Task: estimate the ωB97M-V//ωB97X-D3(BJ) result for gaseous SeS2 (name: selenium disulfide) (remark: spin-contaminated).
Answer: S 3p character of the orbital vacated on vertical ionization 95 % and r.m.s. radius of the orbital that loses an electron on vertical ionisation 1.6 Å

Task: estimate the ωB97M-V//ωB97X-D3(BJ) result for gaseous WO2S (name: dioxosulfidotungsten).
Answer: S 3p character of the orbital vacated on vertical ionization 81 %, O 2p character of the orbital vacated on vertical ionization 14 % and r.m.s. radius of the orbital that loses an electron on vertical ionisation 1.6 Å

Q: What does ωB97M-V//ωB97X-D3(BJ) give for gaseous HfF4(SMe2) (name: (dimethyl sulfide)tetrafluorohafnium)?
A: The S 3p character of the orbital vacated on vertical ionization is 77 %, the H 1s character of the orbital vacated on vertical ionization is 11 %, the F 2p character of the orbital vacated on vertical ionization is 5 % and the r.m.s. radius of the orbital that loses an electron on vertical ionisation is 1.7 Å.

Task: estimate the ωB97M-V//ωB97X-D3(BJ) result for gaseous HCS (name: thioformyl radical).
Answer: S 3p character of the orbital vacated on vertical ionization 46 %, C 2p character of the orbital vacated on vertical ionization 41 %, C 2s character of the orbital vacated on vertical ionization 7 % and r.m.s. radius of the orbital that loses an electron on vertical ionisation 1.6 Å

Task: estimate the ωB97M-V//ωB97X-D3(BJ) result for gaseous nBuSH (name: 1-butanethiol).
Answer: S 3p character of the orbital vacated on vertical ionization 89 %, C 2p character of the orbital vacated on vertical ionization 6 % and r.m.s. radius of the orbital that loses an electron on vertical ionisation 1.5 Å

Q: What does ωB97M-V//ωB97X-D3(BJ) give for gaseous SnCl4(SMe2) (name: tetrachloro(dimethyl sulfide)tin)?
A: The S 3p character of the orbital vacated on vertical ionization is 66 %, the Cl 3p character of the orbital vacated on vertical ionization is 21 %, the H 1s character of the orbital vacated on vertical ionization is 8 % and the r.m.s. radius of the orbital that loses an electron on vertical ionisation is 2.1 Å.

Task: estimate the ωB97M-V//ωB97X-D3(BJ) result for gaseous PS2 (name: phosphorus disulfide) (remark: spin-contaminated).
Answer: S 3p character of the orbital vacated on vertical ionization 66 %, P 3p character of the orbital vacated on vertical ionization 16 %, P 3s character of the orbital vacated on vertical ionization 12 %, contribution from outside the free atoms' occupied shells to the orbital emptied by vertical ionisation 5 % and r.m.s. radius of the orbital that loses an electron on vertical ionisation 1.9 Å

Q: What does ωB97M-V//ωB97X-D3(BJ) give for gaseous CuS (name: copper monosulfide)?
A: The S 3p character of the orbital vacated on vertical ionization is 91 %, the Cu 3d character of the orbital vacated on vertical ionization is 7 % and the r.m.s. radius of the orbital that loses an electron on vertical ionisation is 1.4 Å.